Computed values

ωB97M-V//r2SCAN+rVV10 predicts that the reaction Zr(hfac)3* + F* → Zr vacancy + ZrF(hfac)3(g) at a top Zr atom (originally bonded to 6 F) on non-crystalline ZrF4 (1.39 nm² supercell) (remark: not checked against measurements; a state may be metastable; crowded by its periodic images; one site of one small amorphous model) has an energy required for desorption of the etch product of 2.86 eV. rev-vdW-DF2//r2SCAN+rVV10 predicts that the reaction Hf(TMEDA)* + 4 F* → Hf vacancy + HfF4(TMEDA)(g) (TMEDA = tetramethylethylenediamine) at a top Hf atom (originally bonded to 6 F) on non-crystalline HfOF2 (1.39 nm² supercell) (remark: not checked against measurements; one site of one small amorphous model) has an energy required for desorption of the etch product of 2.27 eV. ωB97M-V//r2SCAN+rVV10 predicts that the reaction Sn(HCOO)2* + 2 F* → Sn vacancy + SnF2(HCOO)2(g) at a top Sn atom (originally bonded to 6 F) on SnF4(001) (1.65 nm² supercell) (remark: not checked against measurements) has an energy required for desorption of the etch product of 3.77 eV. rev-vdW-DF2//r2SCAN+rVV10 gives the reaction Hf(THF)* + 4 F* → Hf vacancy + HfF4(THF)(g) at a top Hf atom (originally bonded to 6 F; already out on the surface, 6.3 Å from its lattice site) on F-terminated m-HfO2(-111) (18.3 F nm⁻²) (restructured surface, 1.31 nm² supercell) (remark: not checked against measurements; a state may be metastable; the surface has many rebuilt forms, and lower ones may exist; the surface is metastable, as it has a lower form) an energy required for desorption of the etch product of 2.47 eV.